{"compound": "NbAl₃", "space_group": "I4/mmm, tetragonal", "system": "vacancy-mediated migration of Sn, substituting for Al, as a complex with a vacant Al site", "method": "DFT (r2SCAN)", "q_Bader(Sn) at the transition state [e]": -1.05, "local magnetic moment on Sn in the transition state [Bohr magnetons]": 0, "V_rel (saddle point) [Å^3]": 4.8, "closest Sn-Al contact in the saddle-point configuration [angstrom]": 2.77, "closest Sn-Nb contact in the saddle-point configuration [angstrom]": 2.86}
{"compound": "In-Ga-Zn oxide (amorphous, 1:4:1 metal atomic ratio)", "system": "O atom (neighbours Ga at 1.88 Å (which has 4 O), Ga at 1.95 Å (4 O), In at 2.19 Å (6 O), In at 2.58 Å (6 O)), pristine, quenched model 7, 1 eV broadening, energies calibrated against the measured ZnO peak", "method": "LAK with a full core hole on r²SCAN geometries", "remark": "such values missed their lab check; a learned potential made the glass", "E_onset (O K-edge, σ = 0.25 Mb) [eV]": 532.85, "O K-edge XAS intensity-weighted average energy (IWAE, 528–548 eV) [eV]": 538.19, "position of the 1st of 2 absorption peaks at the O K edge [eV]": 534.7, "position of the 2nd of 2 oxygen K-edge absorption peaks [eV]": 537.4}
{"compound": "•C(C)_3 defect near the interface of SiO₂ on diamond(111)", "system": "0.7 Å into the diamond from interface 1, total charge +1, reaction: C-H + H on an anion → bare C + H2", "method": "DFT (r2SCAN)", "remark": "one path at one site in one model; not checked against measurements", "energy of the initial state relative to the neutral dangling bond alone, H2 in the gas and a hole at the valence edge of diamond [eV]": -2.33, "energy of the transition state relative to the neutral dangling bond alone, H2 in the gas and a hole at the valence edge of diamond [eV]": 0.69, "energy of the final state relative to the neutral dangling bond alone, H2 in the gas and a hole at the valence edge of diamond [eV]": 0.32}
{"compound": "near-interface H interstitial in GeO₂/Ge(111)", "system": "1.2 Å from interface 1 in a-GeO₂, bonded to 1 O for q = +1 and to 1 O for q = -1", "method": "hybrid DFT (HSE06)", "remark": "one site in one model; shallow levels aren't counted; the H stays a proton, with its electrons on the stack's own atoms", "equilibrium trap charge state with EF at Ev of Ge [e]": 1, "q(EF = EC), Ge [e]": -1}
{"compound": "gaseous PtCl2(PMe3)", "system": "name: dichloro(trimethylphosphine)platinum", "method": "ωB97M-V//ωB97X-D3(BJ)", "Pt 5d character of the added electron's orbital in the geometry-optimised anion [%]": 42, "Cl 3p character of the added electron's orbital in the geometry-optimised anion [%]": 29, "Pt 6s character of the added electron's orbital in the geometry-optimised anion [%]": 12, "P 3p character of the added electron's orbital in the geometry-optimised anion [%]": 8, "contribution from outside the free atoms' occupied shells to the extra electron's orbital in the optimised anion [%]": 5, "r.m.s. radius of the attached electron's orbital in the geometry-optimised anion [angstrom]": 2.0}
{"compound": "polar orthorhombic Hf₀.₅Zr₀.₅O₂(111) thin film (space group Pca2_1) with platinum (111) top and bottom electrodes shorted together", "system": "6 cation planes thick, ordered alloy, fcc Pt strained to fit the film, abrupt single-domain model, polarization counted from cubic fluorite, with 1 O added for each outermost cation at its top interface, polarized away from the top interface, at the interface that the polarization points away from", "method": "r²SCAN+rVV10", "remark": "not checked against measurements; an electrode reconstructed", "number of contacts per unit area between film Zr and electrode Pt atoms [per nm²]": 4.4, "minimum d(Zr–Pt) across the interface (film Zr, electrode Pt) [angstrom]": 3.12, "mean interfacial bond length between film Zr and electrode Pt [angstrom]": 3.24}
{"compound": "wurtzite AlN", "space_group": "P6₃mc, hexagonal", "system": "Ag incorporated on the Al sublattice (Ag_Al), charge 0, spin 1, about C1 symmetry, nucleus: Al with 4 N at 1.88 to 1.90 Å, 4.6 Å from the atom with the most spin", "method": "DD-PBE0 on HSE06 geometries", "²⁷Al quadrupolar coupling constant [MHz]": 3.43, "spin density integrated over the atom's Voronoi cell [electrons]": 0.000}
{"compound": "amorphous oxide of In and Ga in the atomic ratio 3:1", "system": "Ga atom (neighbours O at 1.78, 1.83 and 1.87 Å; nearest metal Ga at 3.00 Å; 1.4 Å from the defect) with the most spin in its sphere at an O vacancy with one H 3.9 Å away (charge 0; as H on metal; the missing O was bonded to 1 In and 2 Ga; the metals nearest to the vacant site are Ga at 1.4 Å, In at 2.2 Å, In at 2.5 Å, In at 2.6 Å and In at 3.6 Å)", "method": "LAK on r²SCAN geometries", "remark": "a learned potential made the glass; this form is never the stable one in HSE06", "l = 0 component of the spin population in the atom's PAW augmentation sphere [electrons]": 0.062, "p component of the local spin magnetization in the PAW sphere [electrons]": 0.097, "local d spin magnetization in the PAW sphere [electrons]": 0.011}
{"compound": "PH₃/InAs(110), clean surface", "system": "associative (non-dissociative) adsorption at 0.64 nm⁻²", "method": "ωB97M-V//r²SCAN+rVV10", "remark": "the same calculation in r2SCAN+rVV10 missed its lab check", "E_ads (negative for stable adsorption) [eV]": -0.70}
{"compound": "interstitial O near the interface of Al2O3 on cation-terminated In0.5Ga0.5As(001)", "system": "0.7 Å into the In0.5Ga0.5As from interface 2, the lower cation-terminated (001) face of In0.5Ga0.5As against Al2O3, bonded to 1 As + 1 In at charge +2, bonded to 1 Al + 1 Ga + 1 In at charge -2", "method": "hybrid DFT (HSE06)", "remark": "one site in one model; includes a wider rearrangement of the stack; the defect moves or rebonds away from this site; not converged with the cell's size; its depth differs with its charge; this method missed its lab check", "disproportionation energy U_eff for 2 D^q → D^(q+1) + D^(q−1), q = 0 [eV]": 1.39}
{"compound": "ferroelectric orthorhombic (Pca2_1) Hf₀.₅Zr₀.₅O₂(001) sandwiched between short-circuited Si-terminated CoSi₂(001) electrodes", "system": "8 cation planes thick, ordered alloy, fluorite-type CoSi2 strained to fit the film, abrupt single-domain model, polarization counted from cubic fluorite, with 1/2 O added for each outermost cation at its top interface, polarized toward the top interface", "method": "TASK on r²SCAN+rVV10 geometries", "remark": "not checked against measurements; the electrode is strained by up to 5.1%", "out-of-plane electric field in the film (negative when opposite to the polarization) [MV/cm]": -2.6}
{"compound": "elementary step Al(CH₃)₂Cl* ⟶ Al(CH₃)Cl* + CH₃* on Al₃Ta(110) (Al termination) precovered with 8.6 CH₃O/nm²", "system": "in-plane cell area 1.4 nm²", "method": "rev-vdW-DF2", "remark": "the layer has a lower arrangement that the search missed; the surface itself rearranges; the layer rearranges into a higher form than its reference, and a lower one may exist", "transition-state Al–C bond length for the bond being broken [angstrom]": 2.38, "rigid-slab imaginary frequency at the first-order saddle point, given as a positive number [cm⁻¹]": 354, "q_Bader(ads) at the TS [e]": 0.06, "zero-point energy contribution to the forward activation barrier [eV]": 0.00}
{"compound": "4H-SiC", "space_group": "P63mc", "system": "As on Si's site next to Si on C's site, 4H polytype, charge 0, spin 1/2, on the hexagonal site of C and the quasi-cubic site of Si, about Cs symmetry, nucleus: As with 3 C at 1.97 to 1.98 Å and 1 Si at 2.21 Å, part of the defect and with the most spin", "method": "r²SCAN on HSE06 geometries", "remark": "this charge is never the stable one; the isotropic part lacks core polarization; in a test radical the isotropic part was over 25% off the all-electron value", "Fermi contact hyperfine constant of ⁷⁵As [MHz]": 1348, "⁷⁵As anisotropic hyperfine constant b (A∥ = a + 2b) [MHz]": 44.0}
{"compound": "gaseous Ru(dmbd)", "system": "name: (2,3-dimethylbutadiene)ruthenium", "method": "binary-encounter-Bethe (BEB) theory on G0W0 levels//ωB97X-D3(BJ)", "remark": "not checked against measurements", "maximum total electron-impact ionization cross section [Å²]": 26.6, "E(σ_max) for electron-impact ionization [eV]": 68}
{"compound": "CoH(PF₃)₂* → CoH(PF₃)* + PF₃* on Co/Si-terminated CoSi₂(110)", "method": "rev-vdW-DF2", "transition-state Co–P bond length for the bond being broken [angstrom]": 2.15, "rigid-slab imaginary frequency at the first-order saddle point, given as a positive number [cm⁻¹]": 66, "q_Bader(ads) at the TS [e]": -0.47, "zero-point energy contribution to the forward activation barrier [eV]": -0.04}
{"compound": "HfO2", "space_group": "Pca21", "system": "Al on Hf's site next to F on O's site, charge +1, spin 1/2, on the O site with 3 Hf at a mean 2.10 Å, about C1 symmetry, nucleus: Hf with 7 O at 2.01 to 2.55 Å, 2.55 Å from the atom with the most spin", "method": "hybrid DFT (HSE06)", "remark": "a lower, rearranged state exists; the electron may be partly the host's own", "spin density integrated over the atom's Voronoi cell [electrons]": -0.001, "d-projected spin magnetization within the atom's PAW sphere [electrons]": -0.003}
{"compound": "Al3Hf", "space_group": "I4/mmm", "system": "free-standing 0.97 nm diameter [110] nanowire, D022 structure, 24 atoms per repeat, as Al18Hf6", "method": "PBEsol on rescaled r²SCAN geometries", "remark": "this method missed its lab check on elements' work functions", "Φ [eV]": 4.04}
{"compound": "zinc-blende GaP", "system": "vacancy on the P sublattice (V_P), net magnetization 1 μB (q = +2), 0 μB (q = +1)", "method": "DFT (r2SCAN)", "remark": "one charge is never the lowest (negative U); one charge would lose its carrier to a band; this method missed its lab check", "charge-state transition level (+2/+1) referenced to the VBM [eV]": -0.16, "charge-state transition level (+2/+1) under the CBM [eV]": 2.01}
{"compound": "NHN adsorbed on Rh(100)", "method": "rev-vdW-DF2", "net atoms-in-molecules (AIM) charge of the adsorbate [e]": -0.62, "work function change upon adsorption at one adsorbate per 1.16 nm² [eV]": -0.28, "highest harmonic vibrational frequency of the adsorbate [cm⁻¹]": 3303}
{"compound": "Mo(110)-(2×1) with 0.5 ML of O in threefold hollow sites", "system": "C atom (in C3H7O; bonded to 3 H and C; one of 2 alike) of reacted Ti(OiPr)4 (split into C9H21O3Ti (on Mo and O) and C3H7O (on Mo)), at a coverage of 0.55/nm²", "method": "r²SCAN on r²SCAN+rVV10 geometries", "remark": "other products may be lower", "ground-state q_Bader(C) [e]": -0.04, "QTAIM charge of C in the presence of the core hole, including the hole's charge [e]": -1.13, "Bader electrons gained by the adsorbate upon core-hole creation (overestimates the charge transfer)": 0.35}
{"compound": "NH₂/NH-terminated β-Si₃N₄(0001) (6.0 NH₂ nm⁻², 6.0 NH nm⁻²)", "system": "band of the antisymmetric N-H stretch of weakly hydrogen-bonded NH2 bonded to Si (2 modes per cell) at the reacting site after the step Ru(dmbd)(CO)3 → Ru(dmbd)(CO)2* + CO (dmbd = 2,3-dimethylbutadiene), in-plane cell area of 1.5 nm²", "method": "r²SCAN+rVV10", "remark": "the product may have lower forms", "mean bond length ⟨r⟩ of the stretching bonds [angstrom]": 1.010, "longitudinal interatomic force constant (Cartesian IFC) of the bond [eV/Å²]": 42.3, "hydrogen-bond length from H to C or N [angstrom]": 2.33}
{"compound": "rutile SnO₂, clean (110) surface", "system": "ordered monolayer of the phosphonic acid C12H27O3P (R-PO(OH)2 → RPO3H* + H*, R = dodecyl, H* on a surface anion), 3.11 × 10¹⁴ molecules/cm², 2 per cell", "method": "BEEF-vdW on rev-vdW-DF2 geometries", "remark": "this kind of calculation missed its lab check; sensitive to the slab's thickness; such changes were mostly too negative; a proton has passed between the heads, so the equation gives their average form", "ΔΦ (vacuum level shift, no band bending) [eV]": -1.28}
{"compound": "amorphous oxide of Ga and Zn in the atomic ratio 1:1", "system": "interstitial H (charge +1)", "method": "DFT (r2SCAN)", "remark": "not checked against measurements; a learned potential made the glass; without the cell's charged background, about 0.2 eV higher per unit of positive charge; with the core hole its sign may differ; some sites include a lasting rearrangement of the glass", "site-averaged initial-state chemical shift of the O 1s binding energy (mean for O up to 4 Å from the defect, OH groups excluded, relative to their own defect-free values, 32 defect sites) [eV]": 0.10, "ΔBE(O 1s) (initial state, with defect minus without for the same atoms, mean over non-OH O at r ≤ 4 Å from the defect, min over 32 sites) [eV]": -0.18, "initial-state O 1s core-electron binding energy shift (ΔCEBE) from the same atoms in the defect-free host, averaged over non-hydroxyl O within 4 Å of the defect, maximum of 32 sites sampled [eV]": 0.25}
{"compound": "rutile GeO2", "space_group": "P42/mnm", "system": "N on O's site next to N on O's site, in its lowest form at each charge", "method": "DD-r²SCAN", "remark": "not checked against measurements", "lowest eigenvalue of the elastic dipole tensor in charge state +2, with the Fermi level at the VBM (positive for lattice expansion) [eV]": 13.0, "middle eigenvalue of the elastic dipole tensor, charge state +2, EF at the valence band maximum (positive for lattice expansion) [eV]": 17.7, "largest principal value of the elastic dipole tensor in charge state +2 with the Fermi level at the VBM (positive for lattice expansion) [eV]": 27.7}
{"compound": "amorphous Hf2Si2O5N2", "system": "reaction Si-N + HBr → Si-Br + H-N of one molecule with one Si-N bond, at one 1.78 Å bond picked for a low transition state, with the attacked Si bonded to 2 O and 2 N, and the leaving N to 1 Si and 3 Hf at angles of 98°, 112° and 136° to the bond, in the product", "method": "r²SCAN+rVV10", "remark": "a learned potential made the glass; other bonds change too", "Si–N distance (attacked atom to leaving atom) [angstrom]": 3.35, "Si···Br separation of the attacked centre and the guest molecule's Br [angstrom]": 2.19, "separation of the migrating hydrogen from the molecule-derived bromine [angstrom]": 2.25, "N(leaving)–H(transferred) distance [angstrom]": 1.03}
{"compound": "PF₃ adsorbed on Si-terminated IrSi(011) (axes b < a < c) precovered with 10.2 P per nm²", "system": "in-plane cell area 1.57 nm²", "method": "rev-vdW-DF2", "remark": "this method missed its lab check on clean surfaces; the surface itself rearranges; the layer rearranges into a higher form than its reference, and a lower one may exist", "adsorption energy (negative values indicate binding) [eV]": -0.52, "change in adsorption energy relative to the clean surface (positive = weaker binding) [eV]": 0.78}
{"compound": "amorphous In-Ga-Zn oxide (In:Ga:Zn = 1:2:1)", "system": "Ga atom (bonded to 4 O at 1.84 to 1.91 Å) (the higher in coupling of 2 such), defect-free, quenched sample 6", "method": "HSE06 on r²SCAN geometries", "remark": "such values missed their lab check; a learned potential made the glass", "⁷¹Ga quadrupole coupling C_Q (eQV_zz/h) [MHz]": 34.3}
{"compound": "H₁₂Si₁₀₈ model of a-Si:H with 10% H", "system": "reaction Si-H + H2S → Si-SH + H2 of one molecule with one Si-H bond, chosen typical bond 1.49 Å, attacked Si 2×H + 2×Si, leaving H 1×Si", "method": "r²SCAN on r²SCAN+rVV10 geometries", "remark": "not checked against measurements; a learned potential made the glass; some cells of the glass have a lower form", "energy of the molecular precursor state relative to the gas-phase molecule plus the empty glass [eV]": 0.54}
{"compound": "H₃PO₄-promoted aqueous-phase hydrolysis of the Si-O linkage in the SiH₂(GeH₃)-OH cluster representing SiGe", "system": "microsolvated by 3 extra waters, 1 mol/L etchant, associative route", "method": "B3LYP-D4/C-PCM", "remark": "this method missed its lab check", "G(top) − G(bottom) at 25 °C for the two points that set the ωB97M-V barrier [kJ/mol]": 62.6}
{"compound": "In-doped layered hexagonal GaN (16.7% of cation sites, layers held flat)", "system": "εxx = εyy = -1% referred to the wurtzite phase's (0001) plane, one SQS realization, Ga₄₀In₈N₄₈", "method": "r²SCAN+rVV10", "crystal volume per cation-sublattice site [Å^3]": 23.66, "c/a lattice parameter ratio": 1.662, "mean in-plane stress (tensile positive) [GPa]": -20.8}
{"compound": "(111) face of bare silver", "system": "ordered monolayer of the phosphonic acid C12H24F3O3P (R-PO(OH)2 → RPO3H* + ½ H2, R = 12,12,12-trifluorododecyl), 3.47 × 10¹⁴ molecules/cm², 1 per cell", "method": "optB88-vdW on rev-vdW-DF2 geometries", "remark": "not checked against measurements; noisy by about 0.05 eV", "work function of the bare surface [eV]": 4.82}
{"compound": "hexagonal La₂O₃", "space_group": "P3̄m1, trigonal", "system": "Ge–Si defect pair (Ge_La–Si_La), charge -1, spin 1/2, about C1 symmetry, nucleus: Ge with 2 O at 1.91 to 1.95 Å, part of the defect and with the most spin", "method": "hybrid DFT (HSE06)", "remark": "this charge is never the stable one", "CQ(⁷³Ge) [MHz]": -50.0, "η_EFG": 0.58, "spin density integrated over the atom's Voronoi cell [electrons]": 0.518, "integrated p spin density inside the atomic PAW sphere [electrons]": 0.236, "d-projected spin magnetization within the atom's PAW sphere [electrons]": 0.004}